Calculated properties

| Crystal | Symmetry | System | Functional | Remark | Result |
|---|---|---|---|---|---|
| amorphous In-Ga-Zn-O (In:Ga:Zn = 2:3:1) | - | O atom (bonded to 1 In, 1 Ga and 1 Zn; 2.54 Å from the defect) at interstitial H (charge -1; as H on metal; nearest metals Ga at 1.6 Å, Zn at 1.7 Å, Ga at 2.5 Å, Ga at 3.0 Å and In at 3.0 Å) | r²SCAN | such values missed their lab check; a learned potential made the glass; usually not the lowest form at this charge; includes a lasting rearrangement of the glass | C_Q(¹⁷O) 4.88 MHz; quadrupolar asymmetry parameter ηQ 0.43 |
| a Ga dangling bond (backed by three As) near the interface of HfO2 on GaAs(110) | - | 0.9 Å into the GaAs from interface 1, the upper (110) face of GaAs against HfO2 | HSE06 | one site in one model; this method failed its lab check on Si and SiC | Hubbard U of the defect level, U_eff, with q = 0 as the middle charge state 0.05 eV |
| NiAl | Pm-3m | Cu on Al's site | r²SCAN | not checked against measurements | relative formation energy of Cu (most stable site = 0) under extreme Ni-rich conditions, at which a native defect forms at no energy cost 0.00 eV; relative formation energy of Cu (most stable site = 0) under extreme Al-rich conditions, at which a native defect forms at no energy cost 1.27 eV; E_f − E_f,min for Cu sites at mid-range chemical potentials 0.24 eV |
| cubic NTi | No. 225 | Al at an interstitial site (Al_i) | r²SCAN | not checked against measurements | heat of solution of Al from bulk aluminum 8.18 eV |